{"compound": "M'-yttrium orthotantalate(0 1 0) surface", "system": "16.6 Å thick film", "method": "DFT (LDA)", "electron affinity [eV]": 3.75}
{"compound": "AlBN₂(0 1 0) surface", "space_group": "Cm, monoclinic", "system": "6.8 Å thick film", "method": "HSE06@PBE", "electron affinity [eV]": 2.37}